We ran DFT-HSE06 on LaBi₅O₉ [Cm] and found that its calculated smallest valence-to-conduction band separation at the same k-point is 2.14 eV, its calculated electronic band gap Eg with SOC included is 2.07 eV and its calculated lowest direct bandgap including spin-orbit interaction is 2.07 eV.
When CaPtGa [Pnma] is calculated with DFT-r2SCAN, the 44 component of the elastic stiffness tensor in Voigt notation is 45.3 GPa, the 55 component of the elastic stiffness tensor in Voigt notation is 29.4 GPa and the 66 component of the elastic stiffness tensor in Voigt notation is 15.4 GPa.
When Sc₃Mg₃IrGe₂ [P6̄2m] is calculated with DFT-r2SCAN, the reflectance (λ = 450 nm) is 52 %, the reflectance (λ = 550 nm) is 43 %, the reflectance (λ = 633 nm) is 43 % and the reflectance (λ = 650 nm) is 47 %.
When WCrSi₄ [C2/m] is calculated with DFT-r2SCAN, the elastic shear modulus is 196 GPa, the elastic modulus is 454 GPa, the Poisson ratio is 0.16, the ρ_calc is 7.66 g cm⁻³, the incompressibility K is 220 GPa and the universal anisotropy index A^U is 0.15.